Computed values

1. MoCr2C in Cmcm, no. 63: r2SCAN net magnetization 0.00 μB/atom